formula & symmetry & method & result \\
\hline
Ba4Pd9Ag4H2 & R-3m & r²SCAN & volumetric mass density 8.49 g/cm^3; E_compound − E_competing phases 9 meV per atom; cohesive energy per atom 3.67 eV per atom; total density of states (TDOS) at E_F 0.29 per eV per atom \\
CMgN2 & #166 & r²SCAN & volumetric mass density 2.47 g/cm^3; E_compound − E_competing phases -317 meV per atom \\